Calculated properties

compound	space group	functional	result
NdS	#225	DFT (PBE)	DOS near EF (about ±0.2 eV) 1.842 states/eV per atom; mean carrier speed at the Fermi energy 1.287 10⁵ m/s; spin polarisation in the vicinity of the Fermi level 85.20 %; maximum local spin moment 3.201 μB
NaCl-type HfC	-	revPBE	DOS near EF (about ±0.2 eV) 0.141 states/eV per atom